Simulation summary

An inhibitor layer of isopropanol (bound by iPrOH → C3H7O* + H*, opening a bond of the surface) on amorphous SiO2 surface with an OH density of 4.1 nm⁻² (A = 1.45 nm² per cell) was studied in optB88-vdW//r²SCAN+rVV10 (remark: r2SCAN+rVV10 missed its lab check on layers' densities and losses; one more molecule would fit; one patch of a glass that a learned potential made; sensitive to the site; the slab has a lower form; this layer may not form), where its reaction energy per added molecule (from 0.7 to 1.4 per nm²) equals -1.28 eV and its reaction energy per added molecule (from 1.4 to 2.1 per nm²) equals -0.59 eV. Within rev-vdW-DF2//r²SCAN+rVV10, an inhibitor layer of butanethiol (bound by BuSH → C4H9S* + ½ H2) on Cu(110) (clean surface) (A = 1.08 nm² per cell) (remark: r2SCAN+rVV10 missed its lab check on layers' densities and losses) is found to have a reaction energy per added molecule (from 5.6 to 6.5 per nm²) of 0.17 eV. An inhibitor layer of pinacolborane (bound by HBpin + H* → BC6H12O2* + H2) on amorphous Al2O3 surface with an OH density of 7.2 nm⁻² (A = 1.11 nm² per cell) was studied in optB88-vdW//r²SCAN+rVV10 (remark: r2SCAN+rVV10 missed its lab check on layers' densities and losses; one patch of a glass that a learned potential made; the slab has a lower form), where its reaction energy per added molecule (from 0 to 0.9 per nm²) equals -1.78 eV, its reaction energy per added molecule (from 0.9 to 1.8 per nm²) equals -2.01 eV, its reaction energy per added molecule (from 1.8 to 2.7 per nm²) equals -1.67 eV and its reaction energy per added molecule (from 2.7 to 3.6 per nm²) equals -0.89 eV.